DFT results

Sc4SiS2 (C2/m)
functional: DFT (r2SCAN)
calculated density: 3.19 g/cc
decomposition energy ΔEd (compound minus competing phases): 120 meV atom⁻¹
cohesive energy per atom: 5.21 eV per atom
density of states at the Fermi level: 0.53 per eV per atom

InSnBi (Pnma)
functional: DFT (PBEsol)
calculated density: 8.55 g/cc
decomposition energy ΔEd (compound minus competing phases): 44 meV atom⁻¹
density of states at the Fermi level: 0.50 per eV per atom

Nd2Pd2Ag (P4/mbm)
functional: DFT (r2SCAN)
calculated density: 8.75 g/cc
decomposition energy ΔEd (compound minus competing phases): 18 meV atom⁻¹
density of states at the Fermi level: 0.67 per eV per atom

TmBiO3 (R3c)
functional: PBE0
calculated density: 9.02 g/cc
decomposition energy ΔEd (compound minus competing phases): 41 meV atom⁻¹